First-principles data

r2SCAN+rVV10 run on lone W adatom at a square-microfaceted A step on Ag(111) (remark: the adatom is metastable, as it's lower once it enters or rearranges the surface) finished: d_NN(Ag) at the step foot = 2.76 Å, atoms-in-molecules (Bader) charge at the step foot = 0.35 e, absolute Hirshfeld spin moment at the foot of the step = 3.80 Bohr magnetons